When the reaction Mo(CO)6 → Mo(CO)5* + CO at a full inhibitor layer of trimethoxy(propyl)silane (bound by Si(nPr)(OMe)3 + H* → SiC5H13O2* + CH4O; 2.8 per nm²) on amorphous SiO₂ film surface with an areal OH density of 4.1/nm² (A = 1.45 nm², P = 10 Pa) is calculated with transition-state theory on HSE06-D3(BJ)//r²SCAN+rVV10 (remark: not checked against measurements; from a constrained structure, not a true saddle; one patch of a glass that a learned potential made; the final products' energy is unknown; the slab has a lower form; with estimated vibrations), the log10 of the net rate per site in s⁻¹ at 150 °C, ignoring competing reactions is -43.7, the log10 of the net rate per site in s⁻¹ at 250 °C, ignoring competing reactions is -35.4 and the log10 of the net rate per site in s⁻¹ at 350 °C, ignoring competing reactions is -29.8.